Simulation summary

AlF3 (aluminium fluoride) (Pm-3m) by LDA (remark: doubtful) -> minimum optical phonon frequency ω_min at the Γ point (imaginary modes negative) 248.3 1/cm